Simulation summary

MACE-MPA-0 (machine-learned potential) gives the (110) surface plane of TiV4Pt5 intermetallic in P4/mmm, #123 (7.6 Å film) a surface energy of 2.3 J/m^2.

HSE06+BSE gives the (100) surface plane of silver chloride (AgCl) in P42/mnm, #136 (3.5 Å film) an exciton binding energy (lowest direct state) of 1.666 eV and an energy of the first bright exciton of 1.597 eV.